Simulation summary

When a free-standing (001) film of 3 cation layers cut from tetragonal (P42/nmc) HfO2 (indexed on a 3.6 × 3.6 × 5.2 Å cell, bare, held to its symmetry) is calculated with LDA on r²SCAN+rVV10 geometries (remark: not checked against measurements), the energy of the crystal that it was cut from relative to the bulk monoclinic (P21/c) phase is 114.6 meV per cation.

We ran LDA on r²SCAN+rVV10 geometries on a slab model of the orthorhombic Pca21 ZrO2 (001) surface (free-standing, 2 cation layers) (polar axis c, with 2 × (O replaced by 2 F) on each face per 27 Å² cell, faces named by its polarization as cut) (remark: not checked against measurements) and found that its energy of the crystal that it was cut from relative to the bulk monoclinic (P21/c) phase is 40.1 meV per cation.

When a T-phase (P42/nmc) Hf0.5Zr0.5O2 (101) film with 3 layers of metal ions and vacuum on both sides (indexed on a 3.6 × 3.6 × 5.2 Å cell, Hf and Zr in alternate planes, bare) is calculated with HSE06 on r²SCAN+rVV10 geometries (remark: not checked against measurements), the energy of the crystal that it was cut from relative to the bulk monoclinic (P21/c) phase is 124.8 meV per cation.